First-principles data

SiO2 on Si(001) (model 2), Si dangling bond (backed by three Si, a centre of the Pb family) near the interface, 1.2 Å into the Si from interface 2, total charge 0, reaction: Si• + H2 → Si-H + H by HISS (remark: one path at one site in one model; the released atom ends up bonded, not free; the same calculation in HSE06 missed its lab check) → energy of the reaction-path starting point relative to the neutral dangling bond and H2 at infinite separation 0.31 eV, energy of the transition state with respect to the neutral dangling bond plus free H2 0.94 eV, final-state energy relative to the isolated neutral dangling bond and gas-phase H2 0.18 eV, reaction energy for infinitely separated reactants and products 1.07 eV
amorphous In-Ga-Zn oxide (In:Ga:Zn = 5:1:6), In atom (bonded to 5 O and 1 H; to 6 O without the defect; 2.09 Å from the defect) at an O vacancy holding two H (charge +2; as one H on metal and a hydroxyl; the missing O was bonded to 3 In; nearest metals In at 2.0 Å, In at 2.3 Å, In at 2.6 Å, In at 2.9 Å and In at 3.3 Å) by LAK on r2SCAN geometries (remark: such values missed their lab check, which had only other elements; a learned potential made the glass) → indium-115 quadrupolar coupling C_Q -298 MHz